## Bi3AsSe6, sheet, +4.8% uniaxial strain along a shortest lattice vector, other dimensions held
PBE0@PBE results
remark: doubtful
conduction band minimum below the vacuum level: 5.10 eV

## Ga$_{2}$SeS, 2D sheet
HSE06 results
remark: doubtful
conduction band minimum below the vacuum level: 3.75 eV

## Zr$_{2}$SSe$_{3}$, 2D sheet
HSE06 results
conduction band minimum below the vacuum level: 4.93 eV

## SnPS$_{3}$, 2D sheet
SCAN results
conduction band minimum below the vacuum level: 4.23 eV

## HgZnBr4, sheet, on the lattice of CdZnBr4
HSEsol results
conduction band minimum below the vacuum level: 4.45 eV

## NbReS$_{3}$Se, 2D sheet
PBE results
remark: doubtful
conduction band minimum below the vacuum level: 4.63 eV

## CaH$_{4}$CdO$_{4}$, 2D sheet
optB88-vdW results
conduction band minimum below the vacuum level: 1.81 eV

## Ge$_{2}$SeTe, 2D sheet
LDA+SOC results
conduction band minimum below the vacuum level: 3.87 eV

## InGaSe$_{2}$, 2D sheet, uniaxial Δa/a$_{0}$ = +0.8%, with a the shortest lattice vector
HSE03 results
remark: doubtful
conduction band minimum below the vacuum level: 4.24 eV

## BiSbSeTe$_{2}$, 2D sheet
r2SCAN results
remark: doubtful
conduction band minimum below the vacuum level: 4.24 eV

## Bi2Te3, sheet, +1% biaxial strain in its plane
MS2 results
conduction band minimum below the vacuum level: 4.56 eV

## WSe$_{2}$ (tungsten diselenide), 2D sheet, both in-plane lattice constants changed by +0.5%
r²SCAN+rVV10 results
conduction band minimum below the vacuum level: 3.74 eV